Computed values

Q: What does DFT (PBEsol) give for GeSi2O6 [C222, No. 21] (-0.8% biaxial strain parallel to (001))?
A: The lattice parameter a is 5.091 Å, the b lattice parameter is 8.959 Å, the c lattice constant is 5.713 Å, the calculated density is 2.865 g/cm³, the average nearest-neighbor distance ⟨dNN⟩ is 1.625 Å and the shortest center-to-vertex distance in the Ge coordination polyhedron is 1.729 Å.

Task: estimate the DFT (PBE) result for In2PN [P3m1] (at 2 GPa).
Answer: lattice parameter a 3.838 Å, c lattice constant 6.395 Å, calculated density 5.590 g/cm³, average nearest-neighbor distance ⟨dNN⟩ 2.277 Å, shortest center-to-vertex distance in the P coordination polyhedron 2.466 Å and distance from P to its farthest first-shell neighbor 2.556 Å

Q: What does rVV10 give for TiPBr [P-6m2, No. 187] (-1.5% biaxial strain parallel to (0001))?
A: The lattice parameter a is 3.629 Å, the calculated density is 3.834 g/cm³, the average nearest-neighbor distance ⟨dNN⟩ is 2.531 Å, the shortest center-to-vertex distance in the Br coordination polyhedron is 2.682 Å, the distance from Br to its farthest first-shell neighbor is 2.682 Å and the strain along the (0001) plane normal is 0.562 %.

Q: What does DFT (PBEsol) give for CoNi3Al4 [P4/mmm, No. 123] (-1.5% biaxial strain parallel to (001))?
A: The lattice parameter a is 3.978 Å, the c lattice constant is 5.831 Å, the calculated density is 6.171 g/cm³, the average nearest-neighbor distance ⟨dNN⟩ is 2.463 Å, the shortest center-to-vertex distance in the Co coordination polyhedron is 2.460 Å and the distance from Co to its farthest first-shell neighbor is 2.460 Å.

Q: What does DFT (PBE) give for Mn3Ni20P6 [Fm-3m]?
A: The lattice parameter a is 11.03 Å.
When Mn3Ni20P6 (Fm-3m) is measured, a = 11.085 Å (C6Cr23 type).

Task: estimate the DFT (PBEsol) result for Nb4InC3 [P63/mmc, No. 194] (-1.6% [0001] uniaxial strain).
Answer: lattice parameter a 3.151 Å, c lattice constant 24.35 Å, calculated density 8.286 g/cm³, average nearest-neighbor distance ⟨dNN⟩ 2.282 Å, shortest center-to-vertex distance in the C coordination polyhedron 2.148 Å and distance from C to its farthest first-shell neighbor 2.242 Å

Task: estimate the PBE+D3(BJ) result for MoWS4 [P-6m2, No. 187] (+1% biaxial strain parallel to (0001)).
Answer: lattice parameter a 3.182 Å, c lattice constant 12.06 Å, calculated density 6.404 g/cm³, average nearest-neighbor distance ⟨dNN⟩ 2.410 Å, shortest center-to-vertex distance in the W coordination polyhedron 2.413 Å and distance from W to its farthest first-shell neighbor 2.413 Å

Task: estimate the DFT (PBEsol) result for In5P3As2 [Cm, No. 8].
Answer: lattice parameter a 13.98 Å, b lattice parameter 4.219 Å, c lattice constant 10.32 Å, calculated density 5.121 g/cm³, average nearest-neighbor distance ⟨dNN⟩ 2.563 Å and conventional unit-cell parameter β 119.6 degrees

Task: estimate the PBE+D3(BJ) result for InGa7Se4S4 [Cm] (-1% uniaxial strain along [010]) (remark: doubtful).
Answer: lattice parameter a 32.41 Å

Q: What does DFT (PBEsol) give for Ba3PbNb2O9 [P63/mmc, No. 194] (-0.5% biaxial strain parallel to (0001))?
A: The lattice parameter a is 5.935 Å, the c lattice constant is 16.17 Å, the calculated density is 6.387 g/cm³, the average nearest-neighbor distance ⟨dNN⟩ is 2.151 Å, the shortest center-to-vertex distance in the O coordination polyhedron is 1.876 Å and the distance from O to its farthest first-shell neighbor is 2.147 Å.

Task: estimate the DFT (PBE) result for IrCuAl6 [P-6m2, No. 187] (under 5 GPa pressure).
Answer: lattice parameter a 4.282 Å, c lattice constant 7.559 Å, calculated density 5.778 g/cm³, average nearest-neighbor distance ⟨dNN⟩ 2.473 Å, shortest center-to-vertex distance in the Ir coordination polyhedron 2.472 Å and distance from Ir to its farthest first-shell neighbor 2.802 Å

Q: What does r2SCAN meta-GGA give for InGaAlP3 [Cm, No. 8] (+1.6% biaxial strain parallel to (100))?
A: The lattice parameter a is 13.08 Å, the b lattice parameter is 4.020 Å, the c lattice constant is 5.702 Å, the calculated density is 3.745 g/cm³, the average nearest-neighbor distance ⟨dNN⟩ is 2.401 Å and the shortest center-to-vertex distance in the P coordination polyhedron is 2.368 Å.

Q: What does DFT (PBE) give for Li2BiNbO6 [R-3, No. 148] (-0.5% biaxial strain parallel to (0001))?
A: The lattice parameter a is 5.240 Å, the c lattice constant is 14.53 Å, the calculated density is 5.939 g/cm³, the average nearest-neighbor distance ⟨dNN⟩ is 1.981 Å, the shortest center-to-vertex distance in the Bi coordination polyhedron is 2.134 Å and the distance from Bi to its farthest first-shell neighbor is 2.134 Å.

Task: estimate the DFT (PBEsol) result for MgHfZr2 [Pmm2, No. 25] (under 4 GPa pressure).
Answer: lattice parameter a 3.020 Å, b lattice parameter 5.102 Å, c lattice constant 5.428 Å, calculated density 7.649 g/cm³, average nearest-neighbor distance ⟨dNN⟩ 3.020 Å and shortest center-to-vertex distance in the Zr coordination polyhedron 3.020 Å

Q: What does PBE+U give for Rb2VO3F [Pnma, No. 62]?
A: The lattice parameter a is 8.368 Å, the b lattice parameter is 6.492 Å and the c lattice constant is 10.91 Å.

Task: estimate the DFT (PBEsol) result for RbPbI2Br [P4/mmm, No. 123] (under 1 GPa pressure).
Answer: lattice parameter a 6.170 Å, c lattice constant 5.729 Å, calculated density 4.770 g/cm³, average nearest-neighbor distance ⟨dNN⟩ 3.222 Å, shortest center-to-vertex distance in the Rb coordination polyhedron 4.210 Å and distance from Rb to its farthest first-shell neighbor 4.363 Å